First-principles data

PET-MAD-S 1.6 (machine-learned potential) run on SrCaAl4Po8 in P422 finished: polycrystalline shear wave velocity = 1.413 km/s, Debye temperature from elastic constants = 142.8 K